Simulation summary

According to rev-vdW-DF2, SiClF on a tetragonal MoSi$_2$(110) surface terminated by both Mo and Si atoms has a minimum Si(ads)-Si(surf) bond distance of 2.28 Å, a shortest Si-Mo distance (adsorbate Si, surface Mo) of 2.94 Å and a shortest Cl-Mo distance (adsorbate Cl, surface Mo) of 2.63 Å.